Computed values

Q: What does DFT (PBE) give for Ti₃TaO₈ (Immm) (remark: doubtful)?
A: The density of states within about 0.4 eV of the Fermi level is 0.354 states/eV per atom and the spin polarisation near the Fermi level is 40.73 %.

Q: What does DFT (PBE) give for Ca₂BiTaO₆ (I4/m) (under 2.5 GPa pressure)?
A: The change in volume is -1.874 %.

Q: What does PET-OMAD-S (machine-learned potential) give for CsCl-type LaZn (Pm-3m) (remark: without LO-TO splitting)?
A: The highest zone-center phonon frequency is 121 cm-1.

Task: estimate the DFT (PBEsol) result for Ba₂SrTi₃O₉ (Cmmm) (ε_biax = +2% in the (001) plane, all other strains zero).
Answer: mean electron effective mass 0.59 m_e

Task: estimate the DFT (PBEsol) result for Ca₃Ag₃P₂Bi (P-6) (remark: doubtful).
Answer: elastic constant C44 44.26 GPa, Poisson's ratio (Hill average) 0.261, longitudinal speed of sound in a polycrystal 4.486 km/s, transverse speed of sound in a polycrystal 2.552 km/s and elastic Debye temperature 305.0 K

Q: What does PET-OMat-S (machine-learned potential) give for Hf₂VMoN₄ (P4mm) (remark: not the ground state)?
A: The volume is 10.8 Å³/atom.

Q: What does HSE06 hybrid DFT give for rock-salt lead selenide (Fm-3m)?
A: The calculated band gap is 0.68 eV.
As measured, PbSe (Fm-3m) has a band gap of 0.28 eV (300 K).

Q: What does DFT (PBEsol) give for CdMgSSe (P3m1) ([1-100] axis strained uniaxially by +1.5%)?
A: The calculated smallest direct gap is 1.039 eV.

Q: What does DFT (PBE) give for In₂AlPAs₂ (Imm2)?
A: The mean electron effective mass is 0.04 m_e.

Q: What does HSE06 hybrid DFT give for K3CrF7 (P4/mbm) (spins ferromagnetic)?
A: The net magnetic moment is 0.18 μB/atom.

Q: What does mBJ give for YIn₂N₃ (Immm) (using the YSc₂N₃ cell parameters)?
A: The calculated band gap is 1.75 eV.

Q: What does Stillinger-Weber (force field) give for HgZnSSe (P3m1) ((0001) in-plane biaxial strain of -0.8%)?
A: The energy relative to the unstrained cell is 1.093 meV/atom and the mean in-plane stress, positive in tension is -0.913 GPa.

Q: What does DFT (PBE) give for AsTaS₄ (Cmmm)?
A: The volume is 21.6 Å³/atom.

Task: estimate the GW (G₀W₀@PBE) result for fluorite cadmium fluoride ([110] axis strained uniaxially by -1.5%).
Answer: calculated band gap 5.43 eV
In the lab, unstrained CdF2 (Fm-3m) shows a band gap of 8.0 eV (approximate value).

Q: What does PBE+D3(BJ)+SOC give for a 2D form of indium monoselenide?
A: The lowest optical phonon at the zone centre (negative if imaginary) is 35.59 cm⁻¹.

Q: What does WC give for ordered Al₀.₂₅Ga₀.₇₅N (P-43m) (using the Sc₃AlN₄ cell parameters)?
A: The hole mass (harmonic mean over directions) is 0.280 m_e.